Simulation summary

(Bi$_{x}$Fe$_{1-x}$)$_{2}$S$_{3}$ (x = 0.875) in P1, #1, randomly substituted solid solution by r2SCAN+rVV10 (remark: The cell didn't keep the structure that is given, since its atoms moved up to 1.2 Å from their sites, so its values are those of a distorted form) -> average sphere-integrated spin moment magnitude per Fe atom 3.72 Bohr magnetons, average sphere-integrated spin moment magnitude per S atom 0.06 Bohr magnetons